Task: estimate the LC-ωPBE-D3(BJ)/SMD//B3LYP-D4 result for the aqueous cleavage of the Si-Si bond of Si(OH)3-SiH2CH3 (a cluster model of carbon-doped silicon) by OH⁻ (3 further explicit waters, etchant at 1 mol/L, associative path) (remark: this method missed its lab check; the change with temperature is unreliable; B3LYP-D4 and ωB97M-V disagree, so the saddle may be misplaced).
Answer: log10 of the per-bond transition state theory rate in s⁻¹ at 80 °C in 1 M etchant 2.4

Task: estimate the rev-vdW-DF2 result for the bond-breaking step that turns adsorbed SiH2Cl2 into adsorbed SiHCl2 plus hydrogen adatom on Co/Si-terminated CoSi(100) (remark: this method missed its lab check; it probably has a faster way to split).
Answer: forward activation barrier from the adsorbed reactant 0.30 eV and ETS relative to the gas-phase reactant -1.36 eV

Q: What does PBE0-D3(BJ)//ωB97X-D3(BJ) give for gaseous Ta(CF3)Cl4 (name: tetrachloro(trifluoromethyl)tantalum) (remark: not checked against measurements)?
A: The ionisation energy (vertical) is 10.75 eV, the IP_ad is 8.93 eV, the EA (vertical) is 2.25 eV, the electron affinity E(optimized neutral) − E(optimized anion) is 2.66 eV and the vertical photodetachment energy of the anion is 3.15 eV.

Task: estimate the one-shot HSE06 on r2SCAN+rVV10 orbitals and geometries result for a free-standing (-111) slab of monoclinic (P21/c) ZrO2 with 8 cation layers (with 4 H2O taken up on each face per 44 Å² cell) (remark: not checked against measurements).
Answer: energy above the monoclinic bulk (space group P21/c), with H2O referenced to the free molecule at 0 K -52.0 meV per cation

Task: estimate the G0W0 from r2SCAN + r2SCAN relaxation energies result for a copper-on-aluminum substitution in Al3YN4 (No. 8) (an ordered alloy, on the 2a site with 4 N neighbours at a mean 1.96 Å) (remark: less sure for a partly filled d or f shell; a charge may not be stable; an unsure finite-size correction; the carriers may be the host's own; the host's gap may be too narrow; not converged with the cell's size; not checked against measurements).
Answer: (+4/+3) charge transition level above the VBM 0.15 eV

Q: What does transition-state theory on optB88-vdW//r2SCAN+rVV10 give for the reaction Hf(NMe2)4 → HfC8H24N4(H)* (in which the surface's O-H bond parts, with what it took from the surface in brackets; Hf(NMe2)4 = tetrakis(dimethylamido)hafnium) at a full inhibitor layer of (dimethylamino)trimethylsilane (bound by SiMe3(NMe2) + H* → SiC3H9* + C2H7N; 2.5 per nm²) on amorphous HfO2 with 6.7 OH per nm² (1.19 nm² cell, gas at 10 Pa) (remark: not checked against measurements; a product has no bond to the surface, and might desorb; one patch of a glass that a learned potential made; the product can fall back, so it assumes a further step that takes 1 s; with estimated vibrations)?
A: The log10 of the net turnover frequency in s⁻¹ at 150 °C, neglecting competing reactions is -10.0, the log10 of the net turnover frequency in s⁻¹ at 250 °C, neglecting competing reactions is -12.1 and the log10 of the net turnover frequency in s⁻¹ at 350 °C, neglecting competing reactions is -13.5.

Q: What does r2SCAN with half a core hole give for an O atom (neighbours Ga at 1.90 Å (which has 4 O), Ga at 1.90 Å (4 O), Zn at 2.09 Å (4 O), Zn at 2.20 Å (5 O); 2.72 Å from the defect) at an O vacancy (charge +2; the missing O was bonded to 1 Ga and 3 Zn; nearest metals Zn at 2.1 Å, Zn at 2.6 Å, Zn at 2.7 Å, Ga at 2.9 Å and In at 3.5 Å) in a-InGaZnO4 (1 eV broadening, energy scale calibrated to ZnO's measured peak) (remark: not checked against measurements; a learned potential made the glass)?
A: The σ_peak (O K-edge absorption, 1st of 3 peaks) is 0.97 Mb, the σ_peak (O K-edge, 2nd of 3 peaks) is 1.08 Mb and the photoabsorption cross-section σ at the 3rd of 3 O K-edge peaks is 0.71 Mb.

Task: estimate the rev-vdW-DF2 result for breakdown of CH2OH already adsorbed on tungsten (110) into CH2* and OH*.
Answer: C–O distance in the transition state, breaking bond 1.86 angstrom, ν_imag of the transition state (magnitude, slab frozen) 407 1/cm, net Bader charge of the adsorbate at the transition state -0.77 e and change in forward activation energy on including zero-point energy -0.08 eV

Task: estimate the r²SCAN result for a silicon-on-boron substitution in boron nitride (No. 216) (in its lowest form at each charge) (remark: not checked against measurements).
Answer: relaxation volume for q = +1, EF at the VBM 6.9 Å^3, relaxation volume for q = +1, EF at the CBM 7.4 Å^3, rate of change of the formation energy with equibiaxial tensile strain in (001), charge +1, Fermi level at the top of the valence band -265 meV/% and strain sensitivity of the charged-state formation energy at the VBM, q = +1, uniaxial tensile stress along [110], signed per unit tensile strain -133 meV/%

Q: What does rev-vdW-DF2 give for the band of the antisymmetric Si-N stretch of NH bonded to two Si (one mode per cell) at the reacting site before the step N-H* + MoCl5 → N-MoCl4* + HCl on NH2/NH-terminated β-Si3N4(0001) (6.0 NH2 nm⁻², 6.0 NH nm⁻²) (1.5 nm² cell)?
A: The mean bond distance of the stretching bonds is 1.718 angstrom.

Task: estimate the rev-vdW-DF2 result for the reaction N2H4* → NH2NH* + H* on Ru(0001) precovered with 1.9 acac per nm² (1.59 nm² cell, acac: acetylacetonate) (remark: not checked against measurements).
Answer: reaction energy E_rxn, non-interacting separate adsorbates 0.03 eV

Q: What does r2SCAN+rVV10 give for the reaction O-H* + MoO2Br2 → O-MoO2Br* + HBr at a full inhibitor layer of bis(dimethylamino)dimethylsilane (bound by SiMe2(NMe2)2 + H* → SiC4H12N* + C2H7N; 2.1 per nm²), less one molecule per cell, on a-SiO2 (4.1 OH/nm²) (1.45 nm² cell) (remark: not checked against measurements; a higher saddle may lie on the way; an unconfirmed saddle; one patch of a glass that a learned potential made; the reference layer relaxed to a lower form; the slab has a lower form)?
A: The apparent barrier (transition state vs. separated reactants) is -0.08 eV, the activation barrier from the adsorbed state is 0.70 eV and the inhibitor-induced shift in transition-state energy (inhibited minus uninhibited surface, each at its best site) is -0.03 eV.

Q: What does r2SCAN + Boltzmann transport with a constant mean free path give for Ba2Bi3 (Immm) (r2SCAN structure, axes a < b < c) (remark: not checked against measurements; without dispersion, so weakly bound layers or chains may lie too far apart)?
A: The transverse orbital magnetoresistance Δρ/ρ at Bλ = 100 T nm (averaged over three axes) is 2.2 %, the transverse orbital magnetoresistance Δρ/ρ at Bλ = 1000 T nm (averaged over three axes) is 48 %, the longitudinal orbital MR (three-axis average, field × mean free path = 100 T nm) is 1.4 % and the longitudinal orbital MR (three-axis average, field × mean free path = 1000 T nm) is 23 %.

Task: estimate the r2SCAN+rVV10 result for the etch step (*O)2(*SiF)SiF + F(g) → (*O)(*SiF)SiF2 + *O• (F• breaking the Si-O back bond, from the Si side; O inserted in two of its back bonds) on Si(100)-(2×1), with one F on each dimer atom (1.18 nm² cell) (remark: its electronic state is in doubt; the saddle covers only a later part of the step).
Answer: silicon-fluorine distance in the transition-state geometry, for the bond that forms 1.69 angstrom, silicon-oxygen distance in the transition-state geometry, for the bond that breaks 1.84 angstrom and lower bound for the TS imaginary mode (magnitude) 105 1/cm

Q: What does optB88-vdW//rev-vdW-DF2 give for adsorbed Al(C2H5)2(CH3O) on Al-terminated Al3Ta(110) (remark: the same calculation in rev-vdW-DF2 missed its lab check on binding energies; some starts fell apart, so it may be short-lived)?
A: The harmonic free energy of adsorption at 10 Pa and 200 °C is -0.67 eV, the harmonic free energy of adsorption at 10 Pa and 300 °C is -0.37 eV and the harmonic free energy of adsorption at 10 Pa and 400 °C is -0.06 eV.

Q: What does harmonic transition-state theory on optB88-vdW//rev-vdW-DF2 give for SiHF3(ads) → SiF3(ads) + H(ads) on the Mo(110) surface (remark: the same calculation in rev-vdW-DF2 missed its lab check on barriers; it probably has a faster way to split; no saddle, as the path falls straight to the products)?
A: The decadic logarithm of the forward rate coefficient in s⁻¹ at 200 °C is 12.2, the decadic logarithm of the forward rate coefficient in s⁻¹ at 300 °C is 12.2, the decadic logarithm of the forward rate coefficient in s⁻¹ at 400 °C is 12.2, the lg(k_rev/s⁻¹) at 300 °C, site-normalised, unit coverages is -0.2 and the log10 of the reactive sticking coefficient at 300 °C is -0.8.

Q: What does transition-state theory on r2SCAN+rVV10 (no better than guessing on published processes) give for the initial uptake of tetraisopropoxohafnium after the inhibitor acetic acid (100 Pa; a full layer wherever it stays) on clean W(110) vs. a-Si3N4 bearing 4.3 NH2/nm² and 4.3 NH/nm² (precursor at 10 Pa) (remark: this method missed its lab check on sticking probabilities; first steps on ideal surfaces, not a film's selectivity; one patch of a glass that a learned potential made; the slab has a lower form; this approach missed its lab check on selectivity; uptake on W(110) is rough)?
A: The log10 of the W(110)/Si3N4 uptake rate ratio at 150 °C is -32.0, the log10 of the W(110)/Si3N4 uptake rate ratio at 250 °C is -25.8 and the log10 of the W(110)/Si3N4 uptake rate ratio at 350 °C is -21.6.

Task: estimate the rev-vdW-DF2//r2SCAN+rVV10 result for the reaction Hf(NEtMe)4 → Hf(NEtMe)3* + NEtMe* (Hf(NEtMe)4 = tetrakis(ethylmethylamido)hafnium) on pristine amorphous Al2O3 (1.11 nm² cell) (remark: r2SCAN+rVV10 missed its lab check on barriers; an unconfirmed saddle; crowded by its periodic images; one patch of a glass that a learned potential made).
Answer: apparent barrier (transition state vs. separated reactants) -3.00 eV

Q: What does scalar-relativistic r2SCAN give for an isolated neutral F–S atom pair (lowest electronic state found, spin-unrestricted)?
A: The ⟨S²⟩(R = 1.4 Å) is 0.76.

Task: estimate the r2SCAN+rVV10 result for one Bi atom on a substrate-free 1H-MoS2 single layer with an isolated S vacancy in the upper atomic plane of S (remark: not checked against measurements).
Answer: activation energy for passing through the sheet from above, starting from the landing site 8.44 eV and ΔE‡ for upward passage through the sheet, relative to the landing site on the lower face 6.01 eV

Task: estimate the r2SCAN+rVV10 result for the etch step *Ir + *OH + HCl(g) → *Ir-Cl + H2O(g) (HCl turning OH into H2O; once the site has reacted with 1 HCl) on Ir(111), with a quarter layer of O in fcc hollows (2×2) (1.02 nm² cell) (remark: not checked against measurements).
Answer: energy of reaction between the separated reactants and the separated products -0.86 eV, lowest reaction energy found among the sites, separated reactants to separated products -1.07 eV and energy of the adsorbed products relative to the separated reactants, before desorption -1.99 eV

Task: estimate the ωB97M-V/C-PCM//B3LYP-D4 result for the breaking of the Ge-S bond in a cluster model of GeS2, GeH2(OH)-SGeH3, on reaction with HCl in the aqueous phase (3 further explicit waters, etchant at 1 mol/L, its parts already together, direct path with no adduct) (remark: this method missed its lab check; the change with temperature is unreliable).
Answer: log10(k_Eyring/s⁻¹) per bond at 80 °C with 1 mol/L pre-associated etchant 2.5

Q: What does optB88-vdW//rev-vdW-DF2 give for the ligand dissociation step Al(CH3CH(CH2)CH3)I_ads → AlI_ads + CH3CH(CH2)CH3_ads on the Al-terminated Al3Ti(110) slab (remark: the same calculation in rev-vdW-DF2 missed its lab check)?
A: The forward activation barrier from the adsorbed reactant is 0.49 eV.

Q: What does HSE06 + Boltzmann transport with a constant relaxation time give for beta-YAl3 (R-3m) (r2SCAN structure) (remark: the same calculation in r2SCAN missed its lab check on Hall coefficients for a constant mean free path; the mean Hall coefficient's sign depends on the scattering that is assumed)?
A: The low-field Hall coefficient R0 for H ∥ a at T = 295 K is -1.07 ×10⁻¹⁰ m³/C, the initial slope dρ_H/dB of the ordinary Hall resistivity at 295 K for B ∥ c (negative if electron-like) is -8.19 ×10⁻¹⁰ m³/C and the direction-averaged ordinary low-field Hall coefficient RH at 295 K (negative for electrons) is -3.44 ×10⁻¹⁰ m³/C.